Simulation summary

Formula	Space group	System	Functional	Theoretical band-gap energy [eV]	experimental value
Au2HgSiS2Se2	C2	on the lattice of Ag2HgSiS2Se2	SCAN	1.41	-
MgCu2SiSe3Te	Cm	-	DFT-HSE06	1.81	-
Ba4NaCuO6	C2/m	-	vdW-DF3-opt2	0.97	-
HfMo2O8	P-3m1	(0001) plane strained biaxially by -2.4%	DD-RSH-CAM	6.52	-
YTaO4	C2/m	-	DFT-HSE06	5.37	YTaO4 (phase not stated): optical gap = 5.0 eV (luminescence excitation spectrum)
MnNi2Al3	P4/mmm	-	r2SCAN+SOC	0.00	-
TiAlAg2	Cmcm	-	PBEsol+SOC	0.00	-
W2IrCu	I4/mmm	-	DFT-HSE06	0.00	-